Simulation summary

[r2SCAN+rVV10//rev-vdW-DF2] SiCl adsorbed on Ni/Si-terminated NiSi(111) precovered with 13.0 Si per nm², 1.16 nm² cell (remark: the same calculation in rev-vdW-DF2 missed its lab check on clean surfaces): formation energy (against SiH4(g), HCl(g) and H2(g)) = -1.09 eV, change in adsorption energy from the clean surface (positive if weaker) = 0.97 eV
[RPBE//rev-vdW-DF2] atomic Si on O-precovered Ru(0001) (11.8 O/nm²), surface cell area 1.02 nm² (remark: the same calculation in rev-vdW-DF2 missed its lab check on clean surfaces): formation energy (against SiH4(g) and H2(g)) = 0.35 eV, change in adsorption energy from the clean surface (positive if weaker) = 1.20 eV
[rev-vdW-DF2] RuHCl₃ adsorbed on the Al-terminated RuAl(100) surface (remark: this method missed its lab check): formation energy (against Ru(s), HCl(g) and H2(g)) = -4.19 eV
[HISS] Si vacancy close to the interface of a Si₀.₇₅Ge₀.₂₅ epilayer pseudomorphically strained to Si(001), 4.8 Å into the Si0.75Ge0.25 from interface 1, at a site bonded to 4 Si, Fermi level at the VBM of Si0.75Ge0.25, against Si (remark: one site in one model; a nearby site is lower; a lower state of another sort isn't counted; includes a wider rearrangement of the stack; not checked against measurements): formation energy (charge -1) = 4.98 eV
[HISS] interstitial H near the interface of amorphous SiO2 on amorphous InGaZnO4, 4.1 Å into the amorphous SiO2 from interface 2, bonded to 1 O at charge +1, bonded to 1 Si at charge -1, Fermi level at the VBM of amorphous InGaZnO4, against H2 molecules (remark: one site in one model; not checked against measurements): formation energy (charge +1) = -2.96 eV, formation energy (charge 0) = 2.29 eV
[HSE06 hybrid DFT] oxygen vacancy in amorphous InGaZnO₄, averaged over 7 sites whose O site has 2 Ga and 1 Zn neighbours, Fermi energy at the CBM, μ taken from ½O₂ (remark: a learned potential made the glass; not checked against measurements): formation energy (charge +2) = 3.06 eV
[optB88-vdW//rev-vdW-DF2] MoCl adsorbed on Mo(321) precovered with 16.2 Si per nm², 1.11 nm² cell (remark: the same calculation in rev-vdW-DF2 missed its lab check on clean surfaces): formation energy (against Mo(s), HCl(g) and H2(g)) = -1.33 eV
[rev-vdW-DF2] boron adatom on the (111) surface of iridium (remark: this method missed its lab check): formation energy (against BH3(g) and H2(g)) = -1.48 eV
[DD-PBE0] F on O's site in amorphous In-Ga-Zn oxide (In:Ga:Zn = 3:1:2), at an O site originally bonded to Ga at 1.85 Å, Zn at 2.02 Å, Zn at 2.05 Å, In at 2.11 Å, Fermi level at the conduction band minimum, against ½F2 and ½O2 (remark: a learned potential made the glass; not checked against measurements; one site in one model; the ion has left its site, so it's more like an interstitial near a neutral vacancy; includes a lasting rearrangement of the glass): formation energy (charge -1) = 0.40 eV
[rev-vdW-DF2] cyclo[C(CH₂CH₃)(SiH₂)CHCHCHCH] on the Si termination of IrSi(011) (axis setting b < a < c) (remark: this method missed its lab check): formation energy (against CH4(g), SiH4(g) and H2(g)) = 4.35 eV
[RPBE//rev-vdW-DF2] CH₂CHO/Cu(111) (remark: the same calculation in rev-vdW-DF2 missed its lab check): formation energy (against CH4(g), H2O(g) and H2(g)) = 3.65 eV
[HSE06 hybrid DFT] N on O's site in amorphous In-Ga-Zn oxide (In:Ga:Zn = 4:2:3), mean over 3 sites with 1 In + 1 Ga + 2 Zn around the defect's anion, Fermi level at the conduction band minimum, against ½N2 and ½O2 (remark: a learned potential made the glass; not checked against measurements, and a related check on crystals missed): formation energy (charge -1) = 3.83 eV
[r2SCAN+rVV10//rev-vdW-DF2] CH₃C(C)CH₃ bound to the (001) face of β-Mo₂N terminated by both molybdenum and nitrogen (remark: the same calculation in rev-vdW-DF2 missed its lab check): formation energy (against CH4(g) and H2(g)) = 2.64 eV
[rev-vdW-DF2] CH₃CH₂CH/Rh(211) (remark: this method missed its lab check): formation energy (against CH4(g) and H2(g)) = 1.47 eV
[rev-vdW-DF2] SiClOCH(CH2N(CH3)2)(CH3) adsorbed on Si-terminated NiSi2(111) (remark: this method missed its lab check): formation energy (against CH4(g), NH3(g), H2O(g), SiH4(g), HCl(g) and H2(g)) = 1.97 eV
[r2SCAN+rVV10//rev-vdW-DF2] CH3C(CH)NC(CH3)N adsorbed on Al/Ni-terminated NiAl(110) (remark: the same calculation in rev-vdW-DF2 missed its lab check): formation energy (against CH4(g), NH3(g) and H2(g)) = 5.68 eV
[optB88-vdW//rev-vdW-DF2] Mo(PF₃)₂ adsorbed on the Si-terminated Mo₃Si(110) surface (remark: the same calculation in rev-vdW-DF2 missed its lab check): formation energy (against Mo(s), HF(g), PH3(g) and H2(g)) = -4.81 eV
[rev-vdW-DF2] W(cyclo[CCHCHCHCHCH]) adsorbed on Si-terminated tetragonal WSi2(112) (remark: this method missed its lab check): formation energy (against W(s), CH4(g) and H2(g)) = 5.34 eV
[HSE06 hybrid DFT] V_As centre in the near-interface region of Al₂O₃ on cation-terminated In₀.₅Ga₀.₅As(001), 1.9 Å into the In0.5Ga0.5As from interface 2, the lower cation-terminated (001) face of In0.5Ga0.5As against Al2O3, at a site bonded to 2 Ga + 2 In, Fermi level at the VBM of In0.5Ga0.5As, against grey As (remark: one site in one model; the defect moves or rebonds away from this site; not checked against measurements): formation energy (charge +3) = 1.27 eV, formation energy (charge +2) = 1.67 eV
[DD-PBE0] F on O's site in amorphous In-Zn oxide (In:Zn = 2:1), at an O site originally bonded to In at 2.11 Å, In at 2.14 Å, In at 2.16 Å, Zn at 2.39 Å, Fermi level at the conduction band minimum, against ½F2 and ½O2 (remark: a learned potential made the glass; not checked against measurements; one site in one model): formation energy (charge +1) = -1.79 eV
[RPBE//rev-vdW-DF2] Zr(CH3)Cp adsorbed on Si-terminated ZrSi2(021) (axes c < a < b) (remark: the same calculation in rev-vdW-DF2 missed its lab check): formation energy (against Zr(s), CH4(g) and H2(g)) = 5.27 eV
[DFT (PBEsol)] W atom adsorbed on the (211) surface of bcc W, larger supercell (165 sites), unreconstructed surface (remark: not checked against measurements): formation energy (against the bulk) = 1.05 eV
[optB88-vdW//rev-vdW-DF2] ScBr on Al/Sc-terminated Al₃Sc(111) in the presence of preadsorbed nitrogen (12.1 × 10¹⁴ atoms/cm²), surface cell area 1.16 nm² (remark: the same calculation in rev-vdW-DF2 missed its lab check on clean surfaces; the surface itself rearranges; the layer rearranges into a higher form than its reference, and a lower one may exist; the layer has a lower arrangement that the search missed; may include a further rebuilding of the surface): formation energy (against Sc(s), HBr(g) and H2(g)) = -4.96 eV, change in adsorption energy from the clean surface (positive if weaker) = -2.52 eV
[optB88-vdW//rev-vdW-DF2] Ti(NH₃)Br on the mixed nitrogen/titanium-terminated TiN (100) surface (remark: the same calculation in rev-vdW-DF2 missed its lab check): formation energy (against Ti(s), HBr(g), NH3(g) and H2(g)) = -2.08 eV
[HSE06 hybrid DFT] defect of charge +2 consisting of holes self-trapped as a peroxide in an amorphous oxide of indium, gallium and zinc in the atomic ratio 2:1:1, on atoms within a few Å of an O site at the top of the valence band, originally bonded to Zn at 1.98 Å, In at 2.15 Å, In at 2.17 Å, In at 2.32 Å, Fermi level at the conduction band minimum, against the perfect film (remark: a learned potential made the glass; not checked against measurements, and a related check on crystals missed; one site in one model): formation energy (charge +2) = 2.23 eV
[RPBE//rev-vdW-DF2] TiCpCl2 adsorbed on Si-terminated C54-TiSi2(111) precovered with 18.4 Si per nm², surface cell area 1.36 nm² (remark: the same calculation in rev-vdW-DF2 missed its lab check on clean surfaces; the surface itself rearranges; the layer rearranges into a lower form than its reference; an adsorbed state may be short-lived; the layer is metastable): formation energy (against Ti(s), CH4(g), HCl(g) and H2(g)) = 2.31 eV, change in adsorption energy from the clean surface (positive if weaker) = -1.03 eV
[optB88-vdW//rev-vdW-DF2] adsorbate cyclo[CCHCHCHCH] on a RhAl(110) slab with Al and Rh both in the terminating layer (remark: the same calculation in rev-vdW-DF2 missed its lab check): formation energy (against CH4(g) and H2(g)) = 5.81 eV
[HSE06 hybrid DFT] fluorine interstitial (F_i) in amorphous In-Zn oxide with In:Zn = 1:3, fluoride site at q = -1, bond lengths F–Zn 2.05 and 2.05 Å, F–In 2.19 Å, EF at the CBM, relative to ½F₂ (remark: a learned potential made the glass; not checked against measurements; one site in one model): formation energy (charge -1) = -2.54 eV
[HSE06 (relaxed in HSE06)] one F atom replacing one O atom in amorphous In-Ga-Zn oxide (In:Ga:Zn atomic ratio 3:2:1), O position, pre-defect bond distances (Å): 1.87 (Ga), 2.04 (Zn), 2.09 (Zn), 2.10 (In), EC − EF = 0, ref. ½F₂ and ½O₂ (remark: a learned potential made the glass; not checked against measurements; one site in one model): formation energy (charge +1) = -0.51 eV, formation energy (charge -1) = 1.38 eV
[HISS] defect of charge +2 consisting of holes self-trapped as a peroxide in an amorphous oxide of indium, gallium and zinc in the atomic ratio 2:3:1, mean over sites at the VBM, electron chemical potential at the CBM, referenced to the defect-free host film (remark: a learned potential made the glass; not checked against measurements, and a related check on crystals missed): formation energy (charge +2) = 4.63 eV
[RPBE//rev-vdW-DF2] CH2NCH adsorbed on Al/Ir-terminated IrAl(110) (remark: the same calculation in rev-vdW-DF2 missed its lab check): formation energy (against CH4(g), NH3(g) and H2(g)) = 3.64 eV
[HISS] chlorine substituting for oxygen in amorphous In₂O₃, O site with original O–In bond lengths of 2.10, 2.18, 2.21 and 2.22 Å, EF at the CBM, referenced to ½Cl₂ and ½O₂ (remark: a learned potential made the glass; not checked against measurements; one site in one model): formation energy (charge +1) = 1.62 eV